interstitial oxygen in amorphous InGaZnO4, at a site where it rests at charge 0 as a peroxide ion, with O bonded to Ga at 1.86 Å, and O bonded to Zn at 2.01 Å, In at 2.15 Å | DD-PBE0 (remark: a learned potential made the glass; not checked against measurements, and a related check on crystals missed; a single hole may be bound too weakly; one site in one model) | (0/-) defect level below the bottom of the conduction band: 0.89 eV | (-/2-) defect level below the bottom of the conduction band: 1.78 eV | (0/-) defect level above the top of the valence band: 2.62 eV | (-/2-) defect level above the top of the valence band: 1.73 eV